{"formula": "gaseous NiMe2(tmeda)", "case": "tmeda: tetramethylethylenediamine", "xc": "PBE0-D3(BJ)", "energy of the triplet relative to the singlet [kJ/mol]": 31.5}
{"formula": "SiCl3(ads) → SiCl2(ads) + Cl(ads) on Si-terminated tetragonal MoSi2(112)", "xc": "rev-vdW-DF2", "remark": "this method missed its lab check", "activation barrier from the adsorbed reactant [eV]": 0.23}
{"formula": "reaction Ni(EtCp)* → Ni(cyclo[C(CHCH3)CHCHCHCH])* + H* on Si-terminated NiSi2(111)", "xc": "harmonic transition-state theory on rev-vdW-DF2", "remark": "this method missed its lab check on barriers; a bond is so stretched that an adsorbate may be little more than its pieces", "log10 of the backward rate constant in s⁻¹ (300 °C, per site at unit coverages)": 5.1}
{"formula": "gas-phase ion-pair formation e⁻ + Mo(PhEt)(CO)2 → Mo(PhEt)(CO)⁻ + CO⁺ + e⁻", "case": "PhEt: ethylbenzene", "xc": "B2GP-PLYP-D3(BJ)//ωB97X-D3(BJ)", "remark": "not checked against measurements", "thermochemical threshold energy at 0 K [eV]": 15.38}
{"formula": "(3-aminopropyl)triethoxysilane adsorbed on Si(100)-(2×1), with one H on each dimer atom", "case": "molecular adsorption, coverage 0.42 nm⁻²", "xc": "r2SCAN+rVV10", "shortest nonbonded distance from adsorbate O to surface H [Å]": 2.49}
{"formula": "O-precovered Ru(0001) (0.25 ML, hcp sites, 2×2)", "case": "surface Ru atom (bonded to 9 Ru, and to N of the adsorbate; 1.2 Å below the adsorbate-free surface's top heavy atom) beside intact adsorbed tBuNH2, surface coverage 0.99 nm⁻²", "xc": "r2SCAN on r2SCAN+rVV10 geometries", "Bader charge of Ru (ground state) [e]": 0.13, "Bader charge of Ru (with the core hole, counting its charge) [e]": -0.16}
{"formula": "gas-phase reaction SiH3OCH(CH3)2 → SiH2OCH(CH3)2 + H", "xc": "ωB97M(2)//PBE0-D3(BJ)", "remark": "not checked against measurements", "reaction enthalpy at 298 K [kJ/mol]": 386.9}
{"formula": "gaseous ScCl2", "case": "name: scandium dichloride", "xc": "ωB97M-V//ωB97X-D3(BJ)", "change in the cation's energy on relaxing from the neutral's geometry [eV]": -0.61}
{"formula": "InGaZnO4 with an amorphous structure", "case": "H atom (neighbours Zn at 1.58 Å (which has 4 O), Zn at 1.90 Å (4 O); nearest O at 2.32 and 2.70 Å) at an O vacancy holding one H (charge -1; as H on metal; the missing O was bonded to 1 In and 3 Zn; nearest metals In at 1.4 Å, Zn at 2.2 Å, Zn at 2.4 Å, Zn at 3.0 Å and In at 3.2 Å)", "xc": "DFT (r2SCAN)", "remark": "such values missed their lab check, which had only other elements; a learned potential made the glass; metals trap two of the electrons, and in HSE06 such forms are almost never as stable as charge +1; includes a lasting rearrangement of the glass", "quadrupole coupling C_Q of ²H [MHz]": 0.076, "field-gradient asymmetry η": 0.13}
{"formula": "amorphous Si44O66 (SiOₓ, x = 1.5)", "case": "one H2 molecule, at one supercell's bottleneck, ringed by 10 Si and 9 O atoms and centred 2.51 Å from the nearest atom of the empty host, with a closest H–O contact of 2.22 Å", "xc": "r2SCAN+rVV10", "remark": "not checked against measurements; the glass is a bond-switching model", "barrier to permeation (highest point of the easiest path through the glass, relative to the free gas) [eV]": 0.03, "barrier to diffusion (highest point of the easiest path through the glass, relative to the lowest site) [eV]": 0.17, "zero-point correction to the barrier to permeation [eV]": 0.07}
{"formula": "Cu", "sg": "Fm-3m", "case": "W-Cl pair (W on Cu's site and Cl on Cu's site), 108-atom host supercell", "xc": "DFT (r2SCAN)", "W-Cl distance (in the most stable configuration found) [Å]": 4.55}
{"formula": "amorphous In-Ga-Zn oxide (In:Ga:Zn = 2:1:1)", "case": "O atom (bonded to 1 In and 2 Ga at 1.84 to 2.06 Å), defect-free, quenched sample 3", "xc": "DFT (r2SCAN)", "remark": "such values missed their lab check; a learned potential made the glass", "quadrupole coupling C_Q of ¹⁷O [MHz]": 5.23, "field-gradient asymmetry η": 0.33}
{"formula": "non-crystalline In–Ga–Zn oxide with [In]:[Ga]:[Zn] = 2:2:1", "case": "O atom (bonded to 1 In, 1 Ga and 1 Zn; 2.29 Å from the defect) at interstitial H (charge +1; as a hydroxyl; nearest metals In at 2.6 Å, In at 2.8 Å, In at 2.9 Å, In at 3.0 Å and Ga at 3.1 Å)", "xc": "LAK on r2SCAN geometries", "remark": "such values missed their lab check; a learned potential made the glass", "quadrupole coupling C_Q of ¹⁷O [MHz]": 4.91}
{"formula": "substitutional chlorine impurity (Cl_O) in amorphous In-Ga-Zn-O of composition In:Ga:Zn = 5:1:3", "case": "oxygen position formerly bound to zinc (1.99 Å) and indium (2.05, 2.09 Å), electron chemical potential at the CBM, atomic references ½Cl2 and ½O2", "xc": "hybrid DFT (HSE06)", "remark": "a learned potential made the glass; not checked against measurements; one site in one model", "formation energy (charge +1) [eV]": 0.99}
{"formula": "single gas-phase pair of neutral Fe atoms", "case": "zero of energy at infinitely separated atoms, lowest electronic state obtained", "xc": "scalar-relativistic MP2", "remark": "not checked against measurements; less sure, as one determinant describes the pair poorly", "interaction energy (1.8 Å apart) [eV]": -0.577, "interaction energy (2 Å apart) [eV]": 0.801}
{"formula": "an adatom of Li on free-standing monolayer 2H-MoTe2", "xc": "hybrid DFT (HSE06)", "remark": "such sites, shapes and spins missed their lab check", "net spin moment (charge +1) [μB]": 0.0, "distance from the Li atom to its nearest neighbour, Te (charge +1) [Å]": 2.71, "height of the Li atom above the sheet's outer atomic plane (charge +1) [Å]": 1.73, "Bader charge of the Li atom (charge +1) [e]": 0.90, "distance from the Li atom to its nearest neighbour, Te (charge 0) [Å]": 2.67, "height of the Li atom above the sheet's outer atomic plane (charge 0) [Å]": 1.62}